r²SCAN predicts that a two-dimensional crystal of ZrTiP2Cl2 has a mean 2D Young's modulus of 59.59 N/m. GGA-PBE predicts that a two-dimensional crystal of GaTe has a mean 2D Young's modulus of 54.16 N/m. PET-OMat-S (machine-learned potential) predicts that a sheet of TiSSe has a mean 2D Young's modulus of 57.76 N/m. GGA-PBE gives a two-dimensional crystal of BiSbSe3 a mean 2D Young's modulus of 62.67 N/m. r²SCAN gives a two-dimensional crystal of WTe2 a mean 2D Young's modulus of 92.15 N/m. PET-OMAD-S (machine-learned potential) predicts that a sheet of GaSe has a mean 2D Young's modulus of 64.81 N/m. MACE-MPA-0 (machine-learned potential) predicts that a two-dimensional crystal of GeSc2SeTe3 has a mean 2D Young's modulus of 81.45 N/m. GFN1-xTB (tight binding) predicts that a two-dimensional crystal of PbTe has a mean 2D Young's modulus of 67.07 N/m. PBE+D4 predicts that a two-dimensional crystal of InS has a mean 2D Young's modulus of 54.84 N/m. r²SCAN gives a two-dimensional crystal of MoS2 a mean 2D Young's modulus of 131.6 N/m. GFN1-xTB (tight binding) gives a two-dimensional crystal of MoSSe a mean 2D Young's modulus of 76.26 N/m. GGA-PBE gives a sheet of MnPO3 (remark: not the ground state) a mean 2D Young's modulus of 65.81 N/m. r²SCAN gives a two-dimensional crystal of GeSb2Se2Te2 a mean 2D Young's modulus of 84.39 N/m. PET-OMat-S (machine-learned potential) predicts that a sheet of VS2 has a mean 2D Young's modulus of 85.46 N/m.